Computed values

HSE06 on r²SCAN geometries predicts that the metal with the most spin at an O vacancy (charge +1) in amorphous InGaZnO4 (cooled at 270 K/ps) (remark: not checked against measurements; a learned potential made the glass; this method's Ga and In couplings were 30 to 70% too small in two measured radicals; the isotropic part lacks core polarization; such forms are almost never the stable ones; some sites may ionize in a larger cell; some sites aren't minima in HSE06; some sites ionize in HSE06) has an isotropic ⁶⁹Ga hyperfine coupling (mean over 12 sites where that is Ga) of 1591 MHz, an isotropic ⁶⁹Ga hyperfine coupling (lowest of 12 sites where that is Ga) of 872 MHz, an isotropic ⁶⁹Ga hyperfine coupling (highest of 12 sites where that is Ga) of 3028 MHz and a scatter (1σ) of the isotropic ⁶⁹Ga hyperfine coupling (over 12 sites where that is Ga) of 643 MHz. r²SCAN+rVV10 gives vacancy-compensated Mg-doped Pca2₁ ZrO2, Mg on 3.12% of cation sites and vacancies on 1.56% of O sites ((111) film at -3% biaxial strain, one quasi-random Zr31MgO63 cell) a cell volume normalised by the number of cation sites of 32.80 Å³, a d_polar, anion average, referenced to fluorite sites of 0.290 Å and an average biaxial film stress σ_f (compressive negative) of -12.0 GPa. RPBE ΔSCF on r²SCAN+rVV10 geometries predicts that a C atom (bonded to H and 2 C; one of 4 alike) of intact adsorbed benzotriazole on (0001) face of ruthenium with 25% of its hcp hollows filled by oxygen in a 2×2 superstructure (coverage 0.99 per nm²) (remark: not checked against measurements) has a core-level C 1s binding-energy shift (relative to C bonded to H and 2 C in gaseous benzotriazole, 1.38 and 1.40 Å from its heavy neighbours, after adding the adsorbate-free surface's work function) of -1.50 eV. r2SCAN gives Gd,Ta-codoped polar orthorhombic ZrO2 (Pca2₁) with 6.25% Gd and 6.25% Ta on the cation sites (stress-free, one quasi-random Zr28Gd2Ta2O64 cell, uniform polarization reversal through the tetragonal structure) (remark: the same calculation in r2SCAN+rVV10 missed its lab check; probably an upper bound; real films switch at far lower fields) an intrinsic coercive field for forward switching, from the steepest slope of the energy path of 9.8 MV/cm and a backward-switching intrinsic E_c, from the steepest gradient of the energy–polarization path of 8.1 MV/cm. r²SCAN+rVV10 predicts that the reaction O-H* + MoO2(acac)2 → O-MoO2(acac)* + Hacac (MoO2(acac)2 = bis(acetylacetonato)dioxomolybdenum) on non-crystalline Ta2O5 with 4.7 surface OH groups per square nanometer (1.27 nm² cell) (remark: one patch of a glass that a learned potential made; the slab has a lower form) has a d_TS(H–O) of the bond formed in the reaction of 1.18 Å, a d_TS(Mo–O) of the bond formed in the reaction of 1.91 Å, a d_TS(O–H) of the bond cleaved in the reaction of 1.23 Å, a shorter of the two scissile molybdenum–oxygen bond distances at the transition state of 2.05 Å, a longer of the two scissile Mo–O bond lengths in the TS geometry of 3.37 Å and a lower bound for the imaginary normal-mode frequency of the first-order saddle point of 694 cm^-1. HSE06 predicts that La,Nb-codoped polar orthorhombic HfO2 (Pca2₁) with 6.25% La and 6.25% Nb on the cation sites (stress-free, one quasi-random Hf28La2Nb2O64 cell, single domain, axis 1 the long one and 3 along the polarization as counted from fluorite) (remark: not checked against measurements) has a piezoelectric tensor element e33 of -1.50 C/m2, a piezoelectric tensor element e31 of -2.40 C/m2, a piezoelectric tensor element e32 of -1.54 C/m2, a piezoelectric tensor element e15 of -0.38 C/m2 and a piezoelectric tensor element e24 of 0.57 C/m2. RPBE-D3//r²SCAN+rVV10 gives MoCl5/α-cristobalite SiO2(101), surface groups: 2.4 OSiMe3 nm⁻² + 2.4 OH nm⁻² (coverage 0.61 per nm², intact) (remark: not checked against measurements; distant slab atoms move, so it may depend on the cell's size; one of several forms of this termination) a ΔE_ads (negative means binding) of -0.45 eV. RPBE gives a 3-atom Au cluster on θ-TaN(0001), with a full layer of NH in the places of the next N (lowest form found, unreacted with the surface) (remark: the same calculation in r2SCAN+rVV10 missed its lab check; an idealized termination) an energy released per atom when isolated adatoms aggregate into the cluster (positive if exothermic) of 0.72 eV, an energy cost of splitting off one atom as an isolated adatom of 1.21 eV, an energy per metal atom referenced to the bulk phase of the metal of 0.97 eV and an E_bind per atom, free-atom reference (positive = stable) of 1.48 eV. LAK on r²SCAN geometries predicts that an O atom (neighbours In at 2.02 Å (which has 4 O), In at 2.06 Å (6 O), In at 2.22 Å (6 O); 3.05 Å from the defect) at an O vacancy holding one H (charge +1; as H on metal; the missing O was bonded to 3 In and 1 Ga; nearest metals Ga at 1.8 Å, In at 2.3 Å, In at 2.4 Å, In at 2.8 Å and In at 3.7 Å) in amorphous In-Ga oxide (In:Ga = 3:1) (remark: such values missed their lab check; a learned potential made the glass) has a ¹⁷O C_Q of 5.21 MHz and an electric field gradient asymmetry parameter of 0.22. r²SCAN+rVV10 gives polar orthorhombic (Pca21) Hf0.5Zr0.5O2 with Ce on 6.25% of the cation sites (stress-free, one quasi-random Hf15Zr15Ce2O64 cell, single domain, axis 1 the long one and 3 along the polarization as counted from fluorite) (remark: not checked against measurements) an elastic stiffness C11 of 379 GPa, an elastic stiffness C22 of 394 GPa, an elastic stiffness C33 of 381 GPa, an elastic stiffness C23 of 132 GPa, an elastic stiffness C13 of 116 GPa and an elastic stiffness C12 of 152 GPa. r²SCAN+rVV10 predicts that the reaction Hf-O + H2O → Hf-OH + H-O of one molecule with one Hf-O bond in amorphous HfO2 (at one 2.48 Å bond picked as typical, with the attacked Hf bonded to 7 O, and the leaving O to 3 Hf at angles of 96° and 138° to the bond) (remark: a learned potential made the glass; other bonds change too; includes a lasting rearrangement of the glass; the search may have missed a lower form) has a ZPE-corrected minus uncorrected reaction energy (both measured from the free gas and the empty glass) of 0.13 eV. PBEsol on r²SCAN geometries gives molybdenum in place of an titanium atom in amorphous TiSi (mean over sites) (remark: not checked against measurements; a learned potential made the glass; sites were chosen for an easy hop of the host's atom) a solute–vacancy binding energy for an adjacent Ti vacancy (positive = attraction) of -0.05 eV, a vacancy exchange barrier with a neighboring Ti vacancy of 1.13 eV and a ΔQ relative to Ti self-diffusion (ΔE_m − E_b, vacancy mechanism, E_b > 0 for attraction) of 0.35 eV. rev-vdW-DF2 gives HCN(ads) → CN(ads) + H(ads) on Al-terminated θ-phase CuAl2(001) (remark: the surface itself rearranges) a C-H bond length in the transition state (breaking bond) of 1.58 Å, a transition-state imaginary-mode wavenumber with immobile slab atoms, sign dropped of 568 cm^-1, a transition-state net Bader charge of the adsorbate of -1.72 e and a ZPE correction to the forward barrier of -0.14 eV. a collision-limit estimate on r²SCAN-D4//PBE0-D3(BJ) predicts that the gas-phase reaction NbCl5(thf) → NbCl5 + THF (thf: tetrahydrofuran) (remark: not checked against measurements) has a log10 of an upper bound on the high-pressure rate constant in s⁻¹ at 200 °C of 9.1, a log10 of an upper bound on the high-pressure rate constant in s⁻¹ at 300 °C of 10.7 and a log10 of an upper bound on the high-pressure rate constant in s⁻¹ at 400 °C of 11.9. r²SCAN+rVV10 predicts that a surface W atom (bonded to 10 W, and to 2 C of the adsorbate; 0.1 Å above the adsorbate-free surface's top heavy atom; one of 2 alike) beside intact adsorbed benzene on pristine W(110) (coverage 0.88 per nm²) has a min. W-W bond distance of 2.74 Å, a longest W-W bond distance of 3.18 Å, a length of the shortest tungsten–carbon bond to the adsorbate of 2.20 Å and a distance from W to its farthest bonded C neighbour in the adsorbate of 2.52 Å. r2SCAN predicts that iridium in place of an ruthenium atom in amorphous Ru46W28N26 (mean over sites) (remark: not checked against measurements; a learned potential made the glass; some hops end in hardly any well; only 2 sites gave a value; sites were chosen for an easy hop of the host's atom) has a vacancy exchange barrier with a neighboring Ru vacancy of 0.80 eV and a ΔQ relative to Ru self-diffusion (ΔE_m − E_b, vacancy mechanism, E_b > 0 for attraction) of -0.10 eV.